Computed values

clean a-HfO₂ surface, reaction C4H9S* → C4H8 + S* + H* at a full inhibitor layer of butanethiol (bound by BuSH → C4H9S* + H*; 0.8 per nm²), 1.19 nm² cell by transition-state theory on HSE06-D3(BJ)//r2SCAN+rVV10 (remark: r2SCAN+rVV10 missed its lab check on layers' densities and losses; one patch of a glass that a learned potential made) => log10 of the net rate per site in s⁻¹ at 150 °C, ignoring competing reactions -16.7, log10 of the net rate per site in s⁻¹ at 250 °C, ignoring competing reactions -10.9, log10 of the net rate per site in s⁻¹ at 350 °C, ignoring competing reactions -7.0, log10 of the net rate per site in s⁻¹ at 450 °C, ignoring competing reactions -4.2